Calculated properties

Au5Ba5Zn2 (C2/m) was studied in DFT (r2SCAN), where its electric field gradient (EFG) V_zz at zinc nuclei equals 6.18 ×10²¹ V/m², its zinc electric field gradient (EFG) asymmetry parameter equals 0.15, its magnitude of the Zn quadrupole coupling constant equals 18.2 MHz and its highest NQR transition frequency for Zn equals 5.44 MHz.

Within DFT (r2SCAN), Ge2Ni3Sc (P63/mmc) is found to have a number of electrons in occupied 4p states per Ge atom of 3.2 and a centroid of the occupied Ge 4p PDOS (E_F = 0) of -3.90 eV.